## AlNaSi (#129), +1% isotropic strain within the (001) plane
DFT-PBEsol results
lattice constant a: 4.145 Å
lattice constant c: 7.252 Å
density: 2.081 g/cm³
mean distance to the nearest neighbour: 2.746 Å
shortest distance from Na to its first shell of neighbours: 3.102 Å
longest distance from Na to its first shell of neighbours: 3.541 Å
experiment: unstrained AlNaSi (anti-PbFCl type, P4/nmm): a = 4.122, c = 7.363 Å (single crystal, single-crystal XRD)

## RhMnAsO (#59), moments alternating up-down-up-down
DFT-PBEsol results
net magnetic moment: 0.00 μB per atom